Calculations on a scandium interstitial (Sc$_{i}$) in diamond cubic elemental silicon in Fd-3m, no. 227 (net spin 2 μB at charge +1 and 3 μB at charge 0) with HISS (remark: the spin is unsure; such barriers missed their lab check, and real ones can be far lower) yield a Marcus capture barrier (electron capture at charge +1) of 0.10 eV. Calculations on interstitial H next to interstitial N in monoclinic HfO2 in P21/c (net spin 1 μB at charge +3 and 0 μB at charge +2, in a metastable form at charge +2) with DD-r2SCAN (remark: the pair isn't bound at some charges; other motions may carry the capture; such barriers missed their lab check, and real ones can be far lower) yield a Marcus capture barrier (electron capture at charge +3) of 0.63 eV. Calculations on a palladium-on-silicon substitution (PdSi) in 4H-carborundum (on the hexagonal site of Si, net spin 3 μB at charge -1 and 2 μB at charge -2) with DD-r2SCAN (remark: such barriers missed their lab check, and real ones can be far lower) yield a Marcus capture barrier (electron capture at charge -1) of 0.24 eV. With DD-r2SCAN, we obtain for N on Si's site in beta-Si3N4 in P63/m (net spin 1 μB at charge 0 and 0 μB at charge -1, in a metastable form at charge -1) (remark: such barriers missed their lab check, and real ones can be far lower) a Marcus capture barrier (hole capture at charge -1) of 1.56 eV.